First-principles data

According to DFT-PBE, NaLaHgI6 in P3 has a V/N of 47.6 Å^3/atom.
According to vdW-DF3-opt2, Na2BeZnP2 in Ibam has a magnetic moment of 0.00 μB/atom.
According to r2SCAN+rVV10, Ba3Cu2Si4 in P-62m has a magnetic moment of 0.00 μB/atom.
At the DFT-HSE06 level, BeP2N4 in I-4 shows a calculated band gap of 4.40 eV.
According to r2SCAN+rVV10, TaNiPt2 in Pmmn has a crystallographic density Dx of 18.24 g/cm3, an energy above the lowest-energy combination of other phases of -71 meV/atom, a cohesion energy of 7.08 eV atom⁻¹ and a DOS at the Fermi level of 0.47 per eV per atom.
At the r2SCAN with spin-orbit coupling level, CuSi2P3 in Cc shows a r2SCAN spin splitting at the valence band maximum of 1 meV, a r2SCAN-calculated Rashba SOC parameter α of the VB edge of 0.04 eV Å, a r2SCAN spin splitting at the conduction band minimum of 0.000 meV, a r²SCAN conduction-band-edge Rashba constant of 0.03 eV Å and a ΔE_valley (VBM, r2SCAN) of 0.000 meV.
At the DFT-r2SCAN level, Pd3CuAl6 in P-3m1 shows a crystallographic density Dx of 5.76 g/cm3, an energy above the lowest-energy combination of other phases of 41 meV/atom, a cohesion energy of 4.40 eV atom⁻¹ and a DOS at the Fermi level of 0.27 per eV per atom.
According to r2SCAN+rVV10, KBaGeP2 in Fmmm has a magnetic moment of 0.00 μB/atom.
At the DFT-HSE06 level, Rb2PtO in P4/mmm shows a calculated band gap of 0.09 eV.
According to DFT-r2SCAN, KNa3(SO4)2 in P-3 has a calculated smallest direct gap of 6.34 eV.
According to r2SCAN, from the optical spectrum, Na11Hg2Cd2 in P-3m1 has a free-carrier plasma frequency ωp of 4.31 eV.
According to DFT-r2SCAN, Y3Al in Pm-3m has a magnetic moment of 0.36 μB/atom.